Simulation summary

transition-state theory on HSE06-D3(BJ)//r2SCAN+rVV10 (no better than guessing on published processes) gives the initial uptake of bis(tert-butylimido)bis(dimethylamido)molybdenum with no inhibitor on amorphous Si3N4 with 4.3 NH2 and 4.3 NH per nm² versus amorphous SiO2 with 4.1 OH per nm² (precursor at 10 Pa) (remark: r2SCAN+rVV10 missed its lab check on sticking probabilities; first steps on ideal surfaces, not a film's selectivity; one patch of a glass that a learned potential made; the slab has a lower form; this approach missed its lab check on selectivity; uptake on SiO2 may be too high) a base-10 logarithm of the uptake rate on Si3N4 normalized to that on SiO2 at 150 °C of -3.7, a base-10 logarithm of the uptake rate on Si3N4 normalized to that on SiO2 at 250 °C of -4.7 and a base-10 logarithm of the uptake rate on Si3N4 normalized to that on SiO2 at 350 °C of -5.4.